Computed values

Compound & Space group & Theory & Remark & Result \\
\hline
triclinic In$_2$Ge$_2$Te$_5$ & P1, #1 & r²SCAN+rVV10 & - & enthalpy of formation -0.21 eV atom⁻¹ \\
orthorhombic Zr$_2$Te$_5$ & Pmma, #51 & r²SCAN+rVV10 & - & enthalpy of formation -0.83 eV atom⁻¹ \\
Dy2MnSi & Pmma & DFT (r2SCAN) & 4f moments left out & maximum local magnetic moment 3.56 μ_B; spontaneous magnetization 0.00 T; magnitude of the spin polarization at the Fermi level 0.00 %; energetic preference for ferromagnetism over the lowest-lying alternative ordering -77.5 meV per magnetic atom \\
orthorhombic Mn$_2$SnSb & Pnma, #62 & DFT (r2SCAN) & - & magnetic anisotropy field μ₀H_K calculated self-consistently with r²SCAN 1.3 T; self-consistent r2SCAN magnetic hardness parameter 0.82; (BH)max upper limit (r2SCAN, self-consistent) 181 kJ/m³; magnetic polarization (J = μ_0M) from r2SCAN 0.95 T \\
LiCa6Ni5N6 & P2/m & DFT (r2SCAN) & - & compression modulus 101 GPa \\
orthorhombic AgBiRuO$_4$ & Pnma, #62 & r²SCAN+rVV10 & - & maximum local magnetic moment 1.08 μ_B; spontaneous magnetization 0.00 T; energetic preference for ferromagnetism over the lowest-lying alternative ordering -28 meV per magnetic atom \\
triclinic Rb$_4$NaGeO$_3$(NH)(NH$_2$) & P-1, #2 & G₀W₀@r²SCAN, before the exciton & - & calculated QP gap E$_g$ (G₀W₀, no e–h interaction) 4.51 eV \\
orthorhombic GeIr$_2$O$_6$ & Pnnm, #58 & DFT (r2SCAN) & - & net magnetic moment μ 0.00 Bohr magnetons per atom \\
triclinic MnRuO$_3$(SO$_4$) & P-1, #2 & r²SCAN+U+rVV10 & the magnetic order is undecided & maximum local magnetic moment 3.30 μ_B; spontaneous magnetization 0.33 T; magnitude of the spin polarization at the Fermi level 88 %; energetic preference for ferromagnetism over the lowest-lying alternative ordering -12 meV per magnetic atom \\
trigonal CuFeGaRhO$_5$ & P3m1, #156 & r²SCAN+U+rVV10 & - & maximum local magnetic moment 3.65 μ_B; spontaneous magnetization 0.00 T; energetic preference for ferromagnetism over the lowest-lying alternative ordering -315 meV per magnetic atom \\
PbNi2SnO6 & R3 & r²SCAN+U & - & maximum local magnetic moment 1.68 μ_B; spontaneous magnetization 0.00 T; energetic preference for ferromagnetism over the lowest-lying alternative ordering -30 meV per magnetic atom \\
Li2CuVO4 & Imma & r²SCAN+U & - & maximum local magnetic moment 0.84 μ_B; spontaneous magnetization 0.16 T; energetic preference for ferromagnetism over the lowest-lying alternative ordering -19 meV per magnetic atom \\
rhombohedral Fe$_{14}$(BF$_4$)$_3$F$_{39}$ & R3, #146 & r²SCAN+U & - & net magnetic moment μ 0.15 Bohr magnetons per atom \\
(001)-oriented monoclinic Bi$_5$Fe$_7$O$_{18}$ surface & C2, #5 & DFT (r2SCAN) & - & surface energy 0.62 J m⁻² \\
orthorhombic CsSb & P2$_1$2$_1$2$_1$, #19 & r²SCAN+rVV10 & - & compression modulus 14 GPa \\
monoclinic La$_3$MoS$_6$ & P2$_1$/c, #14 & r²SCAN+rVV10 & - & mass density 5.12 g cm⁻³; formation energy with respect to competing phases 128 meV per atom; cohesion energy 5.72 eV atom⁻¹ \\
rhombohedral MgHfZn$_2$ & R3m, #160 & DFT (r2SCAN) & the magnetic order is undecided & net magnetic moment μ 0.20 Bohr magnetons per atom \\
monoclinic RhVS$_3$ & P2$_1$/m, #11 & r²SCAN+rVV10 & - & maximum local magnetic moment 1.51 μ_B; spontaneous magnetization 0.00 T; energetic preference for ferromagnetism over the lowest-lying alternative ordering -73.4 meV per magnetic atom \\
hexagonal MgV$_2$Se$_3$ & P-6m2, #187 & r²SCAN+rVV10 & - & net magnetic moment μ 0.00 Bohr magnetons per atom \\
CdTh5Se4 & I4/m & r²SCAN+rVV10 & - & compression modulus 97 GPa \\
Rh(NO2)3 & R-3 & DFT (r2SCAN) & - & net magnetic moment μ 0.00 Bohr magnetons per atom \\
TiReO4 & I41md & r²SCAN+U & - & compression modulus 249 GPa \\
orthorhombic CrF$_3$ & Pnma, #62 & r²SCAN+U & - & shear elastic modulus 29 GPa; modulus of elasticity in tension 64 GPa \\
orthorhombic Pd$_2$GaAs & Pmn2$_1$, #31 & DFT (r2SCAN) & - & net magnetic moment μ 0.00 Bohr magnetons per atom \\